Calculated properties

When the etch step (*O)2SiF2 + HF(g) → (*O)SiF3 + *OH (HF breaking the Si-O back bond, with a neighbouring group of the surface as the proton's relay; once the site has reacted with 1 HF) on non-crystalline SiO2 with free OH at an areal density of 1.4 nm⁻² (at the Si that starts bonded to F at 1.58, F at 1.58, O at 1.59 and O at 1.61 Å, whose 1.61 Å bond breaks, 1.45 nm² cell) is calculated with r2SCAN+rVV10 (remark: one patch of a glass that a learned potential made; one site of one small amorphous model; the surface is metastable, as it has a lower form), the calculated initial thin-slab band gap including surface states is 6.00 eV.
When the reaction Ge2H6(g) → Ge2H5* + H* (dissociative adsorption) at facing atoms of two dimer rows (bare Si and bare Si) on clean Si(001)-2×1 (2.36 nm² cell) is calculated with HSE06-D3(BJ)//r2SCAN+rVV10 (remark: a state with two lone dangling bonds may have a lower, spin-polarized form; its k-points omit Γ, so the gap may be too wide), the calculated final-state thin-slab band gap (products adsorbed, surface states included) is 0.94 eV.
We ran HSE06-D3(BJ)//r2SCAN+rVV10 on the etch step (*Ge)GeH3 + HF(g) + H2O(g) → *GeH + GeH3F(g) + H2O(g) (HF breaking the last Ge-Ge back bond, with H2O as the proton's relay) on Ge(111), with one H on each top Ge atom (1.25 nm² cell) (remark: its k-points omit Γ, so the gap may be too wide) and found that its calculated initial thin-slab band gap including surface states is 1.82 eV, its pre-reaction highest occupied energy level of the slab with respect to vacuum is -4.85 eV, its position of the slab's lowest empty level prior to reaction, with the vacuum level set to zero is -3.04 eV, its calculated post-step slab gap (thin slab, incl. surface states, free of gaseous products) is 1.82 eV, its slab HOMO energy vs. vacuum after reaction, with any gas-phase product removed is -4.87 eV and its vacuum-aligned lowest unoccupied level of the product slab, free of gaseous products is -3.05 eV.
When the etch step HCl(g) → Cl (on 2 Ga) + H (on 1 O) (HCl splitting its H-Cl bond, starting over Ga and O) on unpassivated β-Ga2O3 (010) surface (1.37 nm² cell) is calculated with HSE06-D3(BJ)//r2SCAN+rVV10 (remark: the surface is metastable, as it has a lower form), the calculated initial thin-slab band gap including surface states is 3.06 eV, the pre-reaction highest occupied energy level of the slab with respect to vacuum is -7.21 eV, the position of the slab's lowest empty level prior to reaction, with the vacuum level set to zero is -4.16 eV and the calculated electronic band gap of the product-adsorbed thin slab, with surface states included is 3.09 eV.
When the reaction Ta-N-H* + Ti(NMe2)4 → Ta-N-Ti(NMe2)3* + HNMe2 (next cycle's ligand exchange; following N-H* + TaCl5 → N-TaCl4* + HCl and then N-TaCl4* + NH3 → N-TaCl3(NH2)* + HCl and then N-TaCl3(NH2)* + NH3 → N-TaCl2(NH2)2* + HCl and then N-TaCl2(NH2)2* + NH3 → N-TaCl(NH2)3* + HCl and then N-TaCl(NH2)3* + NH3 → N-Ta(NH2)4* + HCl; the grafted Ta is bonded to one NH of the surface) on β-Si3N4(0001) with 6.0 NH2 and 6.0 NH per nm² (1.50 nm² cell) is calculated with r2SCAN+rVV10, the calculated band gap of the thin slab before the reaction step (surface states included) is 3.38 eV.